Simulation summary

Ti2Fe3Pt4 (C2/m, monoclinic); r²SCAN; magnitude of the spin contribution to the titanium magnetic moment in the presence of SOC 0.44 Bohr magnetons; magnitude of the spin contribution to the platinum magnetic moment in the presence of SOC 0.19 Bohr magnetons; net μ_spin (SOC) 8.51 μB per formula unit
Ba2Pd3InSn4 (P-4m2, tetragonal); r²SCAN; absorptive part of the interband relative permittivity at 3 eV 8.3; absorptive part of the interband relative permittivity at 5 eV 6.5